DFT results

Crystal	System	Theory	Remark	Result
Sc-doped Cu Σ5 (210)[001] symmetric tilt grain boundary (fcc)	one solute atom per 0.86 nm²	DFT-PBEsol	only its sign in r2SCAN was checked against measurements	Rice-Wang strengthening energy per solute atom (positive = strengthening, negative = embrittling), solute in its most stable site on either fracture surface 0.17 eV
Cu at the Σ3 (111)[1-10] symmetric tilt grain boundary in bcc Mo	one solute atom per 0.69 nm²	RPBE	only its sign in r2SCAN was checked against measurements	Rice-Wang strengthening energy per solute atom (positive = strengthening, negative = embrittling), solute in its most stable site on either fracture surface -0.47 eV
As substituting for Si at the (211) twin boundary in C11b MoSi2	one solute atom per 0.85 nm²	DFT (r2SCAN)	not checked against measurements	Rice-Wang change in cleavage work per impurity atom (negative when embrittling), impurity left in place on cleavage -0.37 eV; change in work of separation per unit area (solute left in its as-cleaved position) -0.07 J/m²; surface segregation energy from a substitutional site in bulk MoSi2, solute left at its as-cleaved site (negative if bound) -0.86 eV
Sc at the (10-12)[1-210] symmetric tilt grain boundary in hcp Ru	one solute atom per 0.69 nm²	RPBE	only its sign in r2SCAN was checked against measurements	Rice-Wang strengthening energy per solute atom (positive = strengthening, negative = embrittling), solute in its most stable site on either fracture surface -0.99 eV